Calculated properties

rev-vdW-DF2 predicts that Sc2SeTe2 [R3m] (remark: doubtful: the gap is so narrow that the bands may be inverted) has a mean electron effective mass of 0.47 electron masses.